Computed values

Mg3ZnSeTe3 in Cm, +1.5% biaxial strain in the (100) plane by DFT (PBEsol) -> wavenumber of the lowest-lying optical phonon at the Brillouin zone centre (negative if imaginary) 39.05 cm⁻¹
Ag2InGaTe4 in I-4, at 8 GPa by rev-vdW-DF2 -> wavenumber of the lowest-lying optical phonon at the Brillouin zone centre (negative if imaginary) -36.24 cm⁻¹
PbHg3S4 in I-42m by MACE-MPA-0 (machine-learned potential) -> wavenumber of the lowest-lying optical phonon at the Brillouin zone centre (negative if imaginary) 11.01 cm⁻¹
HgZnTe2 in P3m1 by DFT (PBEsol) -> wavenumber of the lowest-lying optical phonon at the Brillouin zone centre (negative if imaginary) 18.45 cm⁻¹